Computed values

RbTeO₃ (Fm-3m) by r²SCAN -> average volume per atom 14 A^3/atom
YRu₂ (Fd-3m) by r²SCAN -> enthalpy of formation -0.3 eV atom⁻¹